Computed values

1. H6K2LiN3 (P4_2/m, No. 84): r2SCAN electron occupation of the 3p subshell per potassium atom 6.0, band center ε_3p − E_VBM of occupied K states -12.86 eV, electron occupation of the 2p subshell per nitrogen atom 4.5, band center ε_2p − E_VBM of occupied N states -2.50 eV, electron occupation of the 1s subshell per hydrogen atom 0.4, band center ε_1s − E_VBM of occupied H states -5.73 eV
2. Bi2CsCuS4 (Cmc2_1, No. 36): r2SCAN+rVV10 Bader volume averaged over Cs sites 34.6 Å^3, Bader volume averaged over Bi sites 22.6 Å^3, Bader volume averaged over Cu sites 14.0 Å^3, Bader volume averaged over S sites 28.3 Å^3